First-principles data

Formula  Symmetry  Functional  Bulk modulus [GPa]
AlCsS₂  C2/c  DFT (r2SCAN)  31
CrMn₂SbO₆  R3  r2SCAN+U  165